{"compound": "HfSe2", "space_group": "R-3m, No. 166", "method": "r2SCAN+rVV10", "highest phonon frequency [cm-1]": 232, "highest longitudinal phonon frequency at gamma [cm-1]": 230, "mean phonon frequency [cm-1]": 140, "Debye temperature of the mean phonon frequency [K]": 268, "widest phonon gap [cm-1]": 0, "zero point energy [meV/atom]": 26.0}
{"compound": "CrMgBO4", "space_group": "Pnma, No. 62", "method": "r2SCAN+U", "highest phonon frequency [cm-1]": 1143, "highest longitudinal phonon frequency at gamma [cm-1]": 1135, "mean phonon frequency [cm-1]": 518, "Debye temperature of the mean phonon frequency [K]": 994, "widest phonon gap [cm-1]": 29, "zero point energy [meV/atom]": 96.4}
{"compound": "CsCl-type KBr", "method": "r2SCAN+rVV10", "highest phonon frequency [cm-1]": 162, "highest longitudinal phonon frequency at gamma [cm-1]": 162, "mean phonon frequency [cm-1]": 92, "Debye temperature of the mean phonon frequency [K]": 176, "widest phonon gap [cm-1]": 0, "zero point energy [meV/atom]": 17.1, "expt.": "KBr (Fm-3m): Debye temperature 174 K (calorimetric, limit T to 0 K); KBr (NaCl type, Fm-3m): zone-centre LO phonon 160 cm⁻¹ (infrared reflection analysis)"}
{"compound": "TiTaV2O6", "space_group": "P1", "method": "r2SCAN+U", "highest phonon frequency [cm-1]": 712, "highest longitudinal phonon frequency at gamma [cm-1]": 712, "mean phonon frequency [cm-1]": 362, "Debye temperature of the mean phonon frequency [K]": 695, "widest phonon gap [cm-1]": 30, "zero point energy [meV/atom]": 67.3}